[DFT-HSE06] orthorhombic La2Au2AlInGa4 [Pmm2], superlattice with 1/1 periodicity: DOS near E_F (about ±0.4 eV) = 0.227 states/eV per atom
[DFT-HSE06] rhombohedral Li2WS3 [R-3c]: DOS near E_F (about ±0.4 eV) = 0.356 states/eV per atom